Simulation summary

compound, symmetry, system, functional, remark, result
gallium monoarsenide, F4̄3m, "C substituting for As at the Ga core of a 90° Shockley partial, Burgers vector 1/6⟨112⟩, line along ⟨110⟩, glide plane (111), core structure: glide set, with the double-period reconstruction, one defect per 16.0 Å of line", dielectric-dependent r²SCAN hybrid on r²SCAN geometries, "the same calculation in r2SCAN missed its lab check in Si; the core shifts or is rebuilt, so it depends on the defects' spacing; includes the potential of a charged line, which depends on the cell", "binding energy to the dislocation (positive = attractive) for a mid-gap Fermi level, charge state +1 at the core and -1 in the bulk 0.33 eV"
elemental silicon, Fd3̄m, "Mg_Si at the extrinsic Frank partial, Burgers vector 1/3⟨111⟩, line along ⟨110⟩, fault plane (111), core structure: 5/7 ring, with every atom fourfold, one defect per 15.4 Å of line", r2SCAN meta-GGA, this method missed its lab check, "defect–dislocation interaction energy, attraction counted as positive, Fermi energy 0.16 eV above the valence band edge 2.67 eV; defect–dislocation interaction energy, attraction counted as positive, Fermi energy 0.42 eV above the valence band edge 2.52 eV"